At the GGA-PBEsol level, the barium strontium zirconium oxide BaSrZr2O6 (Amm2, #38) (+3.38% shear deformation between [100] and [010]) shows a mean distance to the nearest neighbour of 2.213 Å, a shortest distance from Ba to its first shell of neighbours of 2.899 Å and a longest distance from Ba to its first shell of neighbours of 3.042 Å.

According to GGA-PBE, the tungsten molybdenum nitride W2MoN3 (Immm, #71) (with the lattice vectors of Hf2MoN3) has a mean distance to the nearest neighbour of 2.167 Å and a mean distance from the W site to its 6 nearest neighbours of 2.210 Å.